DFT results

amorphous SiO₂ with 4.1 OH/nm², inhibitor layer of butyl(dimethylamino)dimethylsilane (bound by SiMe2(nBu)(NMe2) + H* → SiC6H15* + C2H7N), simulation cell cross-section 1.45 nm² / optB88-vdW//r2SCAN+rVV10 (remark: r2SCAN+rVV10 missed its lab check on layers' densities and losses; one patch of a glass that a learned potential made; the slab has a lower form) / saturation coverage (until sites run out or further molecules gain over 0.6 eV less than the first) 2.1 molecules per nm²
bare WC(0001), ending in W, inhibitor layer of aniline (bound by aniline → C6H6N* + ½ H2), simulation cell cross-section 0.88 nm² / rev-vdW-DF2//r2SCAN+rVV10 (remark: r2SCAN+rVV10 missed its lab check on layers' densities and losses; another form of the layer is likelier) / saturation coverage (until sites run out or further molecules gain over 2.0 eV less than the first) 3.4 molecules per nm²
amorphous Al₂O₃ with 7.2 OH/nm², inhibitor layer of methanethiol (bound by MeSH + OH* → CH3S* + H2O), simulation cell cross-section 1.11 nm² / rev-vdW-DF2//r2SCAN+rVV10 (remark: r2SCAN+rVV10 missed its lab check on layers' densities and losses; one patch of a glass that a learned potential made; the full layer is unfavourable at 200 °C and 100 Pa; the slab has a lower form) / saturation coverage (until sites run out or further molecules gain over 0.5 eV less than the first) 5.4 molecules per nm²
β-Si3N4(0001) with 6.0 OH and 6.0 NH per nm², inhibitor layer of butanal (bound by butanal + H* → C4H9O*), 1.50 nm² cell / optB88-vdW//r2SCAN+rVV10 (remark: r2SCAN+rVV10 missed its lab check on layers' densities and losses; the slab has a lower form; this layer may not form) / saturation coverage (until sites run out or further molecules gain over 0.5 eV less than the first) 6.0 molecules per nm²
Mo(110) (clean surface), inhibitor layer of 1-octanethiol (bound by OctSH → C8H17S* + ½ H2), simulation cell cross-section 1.54 nm² / rev-vdW-DF2//r2SCAN+rVV10 (remark: r2SCAN+rVV10 missed its lab check on layers' densities and losses) / saturation coverage (until sites run out or further molecules gain over 2.0 eV less than the first) 5.9 molecules per nm²
clean TiSi₂(001) with the C54 structure, inhibitor layer of aniline (bound by aniline → C6H6N* + H*), simulation cell cross-section 1.57 nm² / RPBE//r2SCAN+rVV10 (remark: r2SCAN+rVV10 missed its lab check on layers' densities and losses; the full layer is bonded otherwise than a lone molecule; the slab has a lower form) / saturation coverage (until sites run out or further molecules gain over 1.0 eV less than the first) 3.8 molecules per nm²
amorphous HfO2 with 6.7 OH per nm², inhibitor layer of HCOOH (bound by HCOOH + OH* → CHO2* + H2O), 1.19 nm² cell / rev-vdW-DF2//r2SCAN+rVV10 (remark: r2SCAN+rVV10 missed its lab check on layers' densities and losses; one patch of a glass that a learned potential made) / saturation coverage (until sites run out or further molecules gain over 1.0 eV less than the first) 6.7 molecules per nm²
W(110) (clean surface), inhibitor layer of p-toluidine (bound by toluidine → C7H8N* + ½ H2), simulation cell cross-section 1.48 nm² / r2SCAN+rVV10 (remark: this method missed its lab check on layers' densities and losses) / saturation coverage (until sites run out or further molecules gain over 2.0 eV less than the first) 2.0 molecules per nm²
Ir(111) (clean surface), inhibitor layer of aniline (bound by aniline → aniline*), simulation cell cross-section 1.59 nm² / RPBE//r2SCAN+rVV10 (remark: r2SCAN+rVV10 missed its lab check on layers' densities and losses; one more molecule would fit) / saturation coverage (until sites run out or further molecules gain over 1.1 eV less than the first) 1.3 molecules per nm²
hydroxylated m-ZrO₂(1̄11) with 4.5 × 10¹⁴ bridging OH/cm², inhibitor layer of butanethiol (bound by BuSH + OH* → C4H9S* + H2O), simulation cell cross-section 1.33 nm² / optB88-vdW//r2SCAN+rVV10 (remark: r2SCAN+rVV10 missed its lab check on layers' densities and losses) / saturation coverage (until sites run out or further molecules gain over 0.6 eV less than the first) 3.8 molecules per nm²
Ru(0001) (clean surface), inhibitor layer of CF3COOH (bound by CF3COOH → C2O2F3* + ½ H2), simulation cell cross-section 1.57 nm² / RPBE//r2SCAN+rVV10 (remark: r2SCAN+rVV10 missed its lab check on layers' densities and losses) / saturation coverage (until sites run out or further molecules gain over 1.1 eV less than the first) 5.1 molecules per nm²
Si(100)-(2×1) with one Si–OH and one Si–H per dimer and all Si–OH sites along the same edge of the row, inhibitor layer of butanethiol (bound by BuSH + OH* → C4H9S* + H2O), simulation cell cross-section 1.18 nm² / r2SCAN+rVV10 (remark: this method missed its lab check on layers' densities and losses; this layer may not form) / saturation coverage (until sites run out or further molecules gain over 0.5 eV less than the first) 3.4 molecules per nm²
amorphous WO3 with 4.1 OH per nm² (a model of tungsten's native oxide), inhibitor layer of 3-hexyne (bound by hexyne + H* → C6H11*), 1.46 nm² cell / HSE06-D3(BJ)//r2SCAN+rVV10 (remark: r2SCAN+rVV10 missed its lab check on layers' densities and losses; one patch of a glass that a learned potential made) / saturation coverage (until sites run out or further molecules gain over 0.5 eV less than the first) 2.0 molecules per nm²
Cu(111) (clean surface), inhibitor layer of N,N-dimethylaniline (bound by PhNMe2 → C8H10N* + ½ H2), simulation cell cross-section 1.48 nm² / rev-vdW-DF2//r2SCAN+rVV10 (remark: r2SCAN+rVV10 missed its lab check on layers' densities and losses; the full layer is unfavourable at 200 °C and 100 Pa; this layer may not form) / saturation coverage (until sites run out or further molecules gain over 0.5 eV less than the first) 2.7 molecules per nm²
bare TiN(100) slab, inhibitor layer of trichloro(propyl)silane (bound by Si(nPr)Cl3 → SiC3H7Cl2* + Cl*), simulation cell cross-section 1.78 nm² / r2SCAN+rVV10 (remark: this method missed its lab check on layers' densities and losses; its electronic state is in doubt) / saturation coverage (until sites run out or further molecules gain over 0.6 eV less than the first) 1.7 molecules per nm²
Co(0001) (clean surface), inhibitor layer of bis(dimethylamino)dimethylsilane (bound by SiMe2(NMe2)2 → SiC6H17N2* + ½ H2), simulation cell cross-section 1.47 nm² / RPBE//r2SCAN+rVV10 (remark: r2SCAN+rVV10 missed its lab check on layers' densities and losses; another form might fill its gaps) / saturation coverage (until sites run out or further molecules gain over 0.5 eV less than the first) 0.7 molecules per nm²